DFT results

We ran DFT (PBEsol) on Mn5Co (Pmmm) and found that its volume per atom is 10.3 Å3/atom. When GdCdAsO (P4/nmm, no. 129) is calculated with DFT (r2SCAN), the volume per atom is 19.3 Å3/atom. We ran DFT (r2SCAN) on TiNbWRu3 (P4mm) and found that its E_form is -0.28 eV per atom. We ran HISS on NpAlGa (P6₃/mmc, no. 194) and found that its density of electronic states g(E) within roughly 0.4 eV on either side of the Fermi level is 0.440 states/eV per atom, its spin polarization around the Fermi energy is 12.59 % and its maximum local spin moment is 3.650 μB. We ran r2SCAN+D3(BJ) on C4H10N4O2 (P21/c) (+3.6% shear strain between [010] and [001]) (remark: doubtful) and found that its orientationally averaged effective hole mass (harmonic average) is 5.810 m₀. In the lab, SiO2 (amorphous, fused quartz) shows a refractive index of 1.46 (visible). In the lab, SiO2 (α-quartz, P3121) shows an electronic permittivity of 2.4. When silicon dioxide (SiO₂) (P2₁/c, no. 14) is calculated with SG4, the mean high-frequency relative permittivity is 2.444 and the long-wavelength index of refraction (isotropic average) is 1.563. When BaYLiTe₃ (P2₁/m, no. 11) is calculated with MACE-MPA-0 (machine-learned potential), the E_form is -1.50 eV per atom. Experiment gives unstrained ZrS2 (phase not stated) a band gap of 1.68 eV (indirect). When ZrS2 (P21/m) (on the lattice of CmS2) is calculated with hybrid DFT (HSE06), the computed band gap E_g is 0.00 eV. When Sc₄ZrCd₅ (P4/mmm, no. 123) is calculated with hybrid DFT (HSE06), the volume per atom is 21.9 Å3/atom. We ran MACE-MPA-0 (machine-learned potential) on Ti₂SiMoC₄ (P3m1, no. 156) and found that its volume per atom is 12.4 Å3/atom. When Sr₂CaB₂Se₆ (C2/m, no. 12) is calculated with hybrid DFT (HSE06), the E_form is -1.20 eV per atom. When CsRb2Ag3As2 (R-3m) (-1.5% biaxial strain in the (0001) plane) is calculated with hybrid DFT (HSE06), the computed minimum vertical band gap is 1.990 eV, the orientationally averaged effective hole mass (harmonic average) is 0.841 m₀, the energy difference ΔE with respect to the unstrained lattice is 1.522 meV/atom and the average in-plane stress (σ_xx + σ_yy)/2 (tensile > 0) is -0.509 GPa.